DFT results

Task: estimate the r2SCAN+rVV10 result for zb-AlN:Ca,Sn with Ca on 16.7% and Sn on 16.7% of cation sites (stress-free, one quasi-random Al32Ca8Sn8N48 cell) (remark: not checked against measurements).
Answer: energy relative to the wurtzite phase 37.7 meV per formula unit

Task: estimate the r2SCAN meta-GGA result for an O vacancy near the interface of Hf0.5Zr0.5O2/SiO2 on Si(001) (1.7 Å into the amorphous Hf0.5Zr0.5O2 from interface 2, the first interface of SiO2 with Hf0.5Zr0.5O2, at a site bonded to 3 Hf) (remark: one site in one model; shallow levels aren't counted; a lower structure may be missing).
Answer: stable charge with the Fermi level at the VBM of Si 2 e and stable charge with the Fermi level at the CBM of Si 0.00 e

Q: What does HSE06 on r2SCAN geometries give for an O atom (bonded to 2 In and 1 Ga at 1.87 to 2.15 Å) in non-crystalline In-Ga oxide of metal composition In:Ga = 2:1 (defect-free, quenched sample 3) (remark: such values missed their lab check; a learned potential made the glass)?
A: The quadrupole coupling C_Q of ¹⁷O is 4.97 MHz.

Task: estimate the LDA on r2SCAN+rVV10 geometries result for a shorted capacitor of tetragonal (P4mm) PbZr0.5Ti0.5O3 (001) between Co-ended CoAl(001) electrodes (16 cation planes thick, ending in (Zr,Ti)O2 below and PbO above, ordered alloy, CsCl-type CoAl strained to fit the film, abrupt single-domain model, polarized toward the top interface) (remark: not checked against measurements; sensitive to spin; a band edge may be pinned at the Fermi level).
Answer: out-of-plane electric field in the film (negative if it opposes the polarization) -2.6 MV/cm